Sc$_2$AlInO$_6$ in R3, No. 146 was studied in LAK (remark: doubtful: it includes the strain energy of another functional's geometry), where its ScInO$_3$–ScAlO$_3$ mixing energy (R32 endmembers as reference) equals -4.502 meV atom⁻¹.